DFT results

PBEsol run on magnesium gadolinium oxide (MgGd3O) (#166) finished: magnetic moment per atom = 0.00 μB per atom
HISS run on chromium bismuth selenide (CrBiSe2) (#166), in the CrBiS2 lattice finished: magnetic moment per atom = 0.00 μB per atom
vdW-DF2 run on BaLaFeTaO6 (#82) finished: magnetic moment per atom = 0.40 μB per atom
LDA run on Ag2CoI4 (P-42m), spins up-up-down finished: magnetic moment per atom = 0.14 μB per atom
HISS run on NpO2F2 (R-3m), +2% uniaxial strain along [11-20] finished: magnetic moment per atom = 0.20 μB per atom
HISS run on iron nickel boride (Fe2NiB2) (#127) finished: magnetic moment per atom = 1.12 μB per atom
SOGGA run on molybdenum selenide (Mo3Se4) (#166) (remark: not the ground state; doubtful: a missing or small moment may come from starting with too little spin, or none) finished: magnetic moment per atom = 0.25 μB per atom
PBEsol+SOC run on Sc2CoIn (P4/mmm) (remark: doubtful) finished: magnetic moment per atom = 0.16 μB per atom
PBEsol+SOC run on thallium nickel aluminum fluoride (TlNiAlF6) (#149) finished: magnetic moment per atom = 0.22 μB per atom
PBEsol run on intermetallic CoAu5 (#123), under biaxial strain of +1.5% in the (001) plane finished: magnetic moment per atom = 0.29 μB per atom
HSE06 run on manganese palladium antimonide (MnPdSb4) (#10), 90° spiral magnetic order finished: magnetic moment per atom = 0.00 μB per atom
AM05 run on intermetallic Co5PtNi2 (#139) finished: magnetic moment per atom = 1.26 μB per atom
MS-B86bl run on Mn3Pt (P-4m2), +4.5% biaxial strain in the (100) plane finished: magnetic moment per atom = 0.00 μB per atom
MS1 run on intermetallic TaMnNi5Rh (#47), uniaxial [010] strain of +0.8% finished: magnetic moment per atom = 0.72 μB per atom
r2SCAN+D3(BJ)-ATM run on Zr3Ti3CN2 (#157) finished: magnetic moment per atom = 0.20 μB per atom
HSE06 run on rubidium manganese fluoride (Rb2MnF5) (#123), in the Cs2MnF5 lattice finished: magnetic moment per atom = 0.50 μB per atom